hexagonal La4MnOSe6 in #186, Hf replacing La (site 1 of 2), 1-in-8 replacement by PBEsol -> calculated widest gap near the Fermi level 0.578 eV
hexagonal close-packed Ru, substitutional Y atom, 1-in-36 replacement by PBEsol -> substitution energy 1.57 eV